GGA-PBEsol gives ilmenite CdSnO3 (R-3) (biaxially strained by +2.4% in the (10-10) plane, cell otherwise fixed) (remark: doubtful) a mean electronic relative permittivity of 5.235 and a long-wavelength refractive index (mean over directions) of 2.288. rSCAN gives cubic Au4InPd7 (P-43m) a density of states within about 0.4 eV of the Fermi level of 1.095 states/eV per atom. r²SCAN predicts that trigonal Sn5Ge4Pb3 (P3m1) has a lowest optical phonon at the zone centre (negative if imaginary) of 20.39 cm⁻¹. DFT-LDA predicts that monoclinic GaB2AlN3As (Pm) (remark: doubtful: the cell and its end members may not have kept one structure) has an energy of mixing from Ga3AlN3As and B3AlN3As in the Pm structure of 83.60 meV/atom. HSE predicts that rhombohedral CaBiO3 (R3) (under an applied pressure of 5 GPa) has a theoretical band gap of 3.23 eV. PET-MAD-S 1.6 (machine-learned potential) gives rhombohedral BaGeTe2 (R-3m) an elastic constant C44 of 35.61 GPa, a Poisson's ratio (Hill average) of 0.272, a longitudinal speed of sound in a polycrystal of 3.597 km/s, a transverse speed of sound in a polycrystal of 2.013 km/s and an elastic Debye temperature of 204.1 K. PBEsol+D3(BJ) gives KHI2 (I4/mcm) a hole mass (harmonic mean over directions) of 0.661 m_e, a shear modulus (Hill average) of 7.22 GPa, a Young's modulus (Hill average) of 18.62 GPa, an elastic constant C11 of 30.61 GPa and an elastic constant C12 of 14.96 GPa. HSE predicts that hexagonal ZrRu3Si2 (P6/mmm) has a volume of 15.0 Å³/atom. DD-r2SCANH gives tetragonal CsPb2F5 (I4/mmm) (+0.8% strain applied along the [100] axis) a theoretical band gap of 6.44 eV. r²SCAN predicts that orthorhombic Cs3TaS2Se2 (Fmm2) has a lowest optical phonon at the zone centre (negative if imaginary) of 34.75 cm⁻¹, a mean electronic relative permittivity of 3.469 and a long-wavelength refractive index (mean over directions) of 1.862. GGA-PBEsol predicts that tetragonal Ir2PdGa3 (P4/mmm) has a lowest optical phonon at the zone centre (negative if imaginary) of 53.61 cm⁻¹. r²SCAN gives orthorhombic Ga2AlP2As (Imm2) a hole mass (harmonic mean over directions) of 0.244 m_e. MS0 predicts that In3Al2P2As3 (Imm2) (+3% shear strain between [100] and [001]) has a theoretical smallest direct gap of 1.075 eV. GGA-PBEsol predicts that SrPtCu4 (P-6m2) has a density of states within about 0.2 eV of the Fermi level of 0.276 states/eV per atom, a shear modulus (Hill average) of 47.25 GPa, a Young's modulus (Hill average) of 124.5 GPa, an elastic constant C11 of 157.7 GPa, an elastic constant C12 of 78.67 GPa and an elastic constant C13 of 86.37 GPa. GGA-PBEsol predicts that monoclinic In3AsS3 (Cm) has a shear modulus (Hill average) of 12.87 GPa, a Young's modulus (Hill average) of 33.20 GPa, a Poisson's ratio (Hill average) of 0.289, a longitudinal speed of sound in a polycrystal of 3.125 km/s and a transverse speed of sound in a polycrystal of 1.702 km/s. r2SCAN+D3(BJ) predicts that Hf2TaVS4Se4 (C2/m) (remark: doubtful: the cell and its end members may not have kept one structure) has an energy of mixing from HfTaS2Se2 and HfVS2Se2 in the P2/m structure of -36.18 meV/atom.